compound; space group; system; theory; remark; result
Mg₃CuAl₃Ge₂; P31m; -; r2SCAN; -; DOS near EF (about ±0.4 eV) 0.236 states/eV per atom
La₂Ir₄InGa₃; P4̄m2; Ru substituting for Ir (site 1 of 3), x_Ru = 5%; HSE12s; -; DOS near EF (about ±0.4 eV) 0.361 states/eV per atom
Ta₂WN₃; P3; Hf substituting for W, 1/6 substitution; r²SCAN-L; -; DOS near EF (about ±0.4 eV) 0.326 states/eV per atom
Hf₂TaC₂N; P3m1; -; r²SCAN+SOC; doubtful: it includes the strain energy of another functional's geometry; heat of formation -1.23 eV atom⁻¹
La₃Pd₆Zn₂Al; P3̄m1; (101̄0)-oriented surface, 9.8 Å thick film; WC; -; DOS near EF (about ±0.2 eV) 0.621 states/eV per atom
MgTlO₆I; P312; neutral Mg interstitial, 27-site supercell; r2SCAN; -; maximum change in position of a host atom 0.344 angstrom
RuTlOCl₄; -; neutral vacancy on the Cl sublattice in a sheet, 28-site supercell; HSE06; -; DOS near EF (about ±0.4 eV) 0.326 states/eV per atom
AgInSeO₅; C2/c; neutral vacancy on the In sublattice, 32-site supercell, all Δμ = 0 relative to the elemental phases; PBEsol; doubtful; energy of formation 6.12 eV
Zr₂Ti₃NbN₆; Pm; neutral Zr-on-Ti antisite defect (site 2 of 3), 24-site supercell; r2SCAN; -; "mean outward NN displacement Δr around the defect 0.055 angstrom; maximum change in position of a host atom 0.112 angstrom"
Y₂Ni₄GeAs₃; P4̄m2; -; HSE03; -; DOS near EF (about ±0.4 eV) 0.374 states/eV per atom
MgZrN2; Pnma; (100) surface, 9.6 Å film; r²SCAN+D3(BJ)-ATM; -; E_vac − E_CBM 2.08 eV
Zr₆RuIn; R3̄; -; MACE-MPA-0 (machine-learned potential); -; heat of formation -0.20 eV atom⁻¹
ScSe5; Cmcm; sheet, 2 layers; rVV10; doubtful; workfunction 5.71 eV
In₂ZrI₆; R3̄; two-dimensional (2D) nanosheet, 3 monolayers; r2SCAN; -; calculated direct band gap 1.562 eV
Mg5ZnGa6; Immm; (001) surface, 19.0 Å film; PBEsol; -; DOS near EF (about ±0.2 eV) 0.389 states/eV per atom
CaPt₂; P6₃/mmc; neutral B at an interstitial site, 36-site supercell; HISS; -; DOS near EF (about ±0.4 eV) 0.355 states/eV per atom
SnGe₅SSe₅; Pm; -; SCAN+rVV10; -; cell volume per atom 23.0 Å3/atom
GeSiN₂O; Pc; -; HSE06; -; "calculated widest DOS gap near the Fermi level EF 4.779 eV; calculated energy separation between the highest filled and lowest empty states 4.779 eV"
SrV₃O₈; C2/m; (100)-oriented surface, 4.3 Å thick film; PBEsol; -; maximum local spin moment 0.379 μB
CaF2; Fm-3m; (311) surface, 4.9 Å film; PBEsol; -; E_vac − E_CBM 1.32 eV
HfZr₂TiN₄; P4mm; Mo substituting for Zr (site 1 of 2), 1/8 substitution; mBEEF; doubtful: it includes the strain energy of another functional's geometry; substitutional energy 3.20 eV
Lu₄Rh₇Ge₆; Im3̄m; neutral Lu interstitial, 34-site supercell; HSE06; -; DOS near EF (about ±0.4 eV) 0.261 states/eV per atom
Zr₂AgAl₂; P4/mbm; (100)-oriented surface, 6.6 Å thick film; r2SCAN; -; "mean nearest-neighbor separation 2.676 angstrom; height difference between the highest and lowest nuclei in the film 5.329 angstrom; shortest interatomic distance 2.553 angstrom"
BaMgLaRuO₆; I4̄; Rb substituting for Ba, 1/4 substitution; PBEsol; not the ground state; substitutional energy 3.93 eV
Pb₄SnSe₅; C2/m; (100)-oriented surface, 12.4 Å thick film; LDA; -; VBM depth below vacuum 4.82 eV
Zr3GaN; Cmcm; (110) surface, 12.9 Å film; vdW-DF3-opt2; doubtful: it includes the strain energy of another functional's geometry; E_surf 2.28 J m⁻²
SnGe3Si10; Cm; neutral Ge vacancy (site 3 of 3), 28-atom cell, from the pure elements; r2SCAN; doubtful: it includes the strain energy of another functional's geometry; energy of formation 3.20 eV
ordered Si₀.₅Ge₀.₅; Pmma; -; r2SCAN; -; "a-axis length 3.920 angstrom; cell parameter along the b axis 3.925 angstrom; unit-cell edge length c 5.546 angstrom"
Ta₃Mo₂Rh; Cmmm; -; PBEsol; without LO-TO splitting; highest phonon wavenumber at q = 0 (without LO–TO splitting) 243 cm⁻¹
Hf₂Zr₂N₃; R3m; neutral vacancy on the Hf sublattice (3-fold site), 28-site supercell, all Δμ = 0 relative to the elemental phases; r2SCAN; -; energy of formation 3.34 eV
KNO₂; P2₁/c; (001)-oriented surface, 13.4 Å thick film; PBEsol; -; VBM depth below vacuum 5.12 eV
PdAg₄Sn; C2/m; (110)-oriented surface, 7.6 Å thick film; PBEsol; -; calculated energy gap 0.00 eV